Task: estimate the rSCAN result for SnTa2W [Ama2, orthorhombic] (remark: doubtful: it includes the strain energy of another functional's geometry).
Answer: mixing energy relative to W3Sn and Ta3Sn in the Pm-3n structure -82.21 meV/atom